C18H30Cl2O2P2PtS2 [P-1] was studied in r2SCAN+rVV10, where its nearest-neighbour H–O distance equals 0.98 Å, its nearest-neighbour H–C distance equals 1.08 Å, its closest C–C contact distance equals 1.37 Å, its nearest-neighbour P–O distance equals 1.61 Å, its nearest-neighbour C–S distance equals 1.72 Å and its nearest-neighbour H–Cl distance equals 2.11 Å.
Within r2SCAN meta-GGA, MgPtIn5 [P4/mmm] is found to have a bare intraband plasma frequency ħω_p of 6.72 eV, a lowest bare plasma energy over all polarisations of 6.41 eV, a position of the lowest plasmon resonance of 11.79 eV, a plasmonic figure of merit −ε′/ε″ at 633 nm of 1.3, a total solar absorptance of an opaque surface of 19 % and a VLT (10 nm film) of 17 %.